C16H22N10O10 (space group P-1) by r2SCAN with spin–orbit coupling => valence spin splitting 0.00 meV, valence spin splitting coefficient α 0.00 eV Å, conduction spin splitting 0.00 meV, conduction spin splitting coefficient α 0.00 eV Å
PdAu3Bi4 (space group Pmm2) by r²SCAN => nearest neighbours (Pd–Bi) 2.79 Å, nearest neighbours (Pd–Au) 2.86 Å, nearest neighbours (Au–Au) 2.91 Å, nearest neighbours (Au–Bi) 2.91 Å
Cu₂TeBr (space group P4mm, no. 99) by r2SCAN+rVV10 => states at the Fermi level per eV per atom of its element (Cu 3d) 0.16, states at the Fermi level per eV per atom of its element (Te 5s) 0.012, states at the Fermi level per eV per atom of its element (Te 5p) 0.66, states at the Fermi level per eV per atom of its element (Br 4p) 0.074
YBiSiO5 (space group Pbca) by r²SCAN => bulk modulus 119 GPa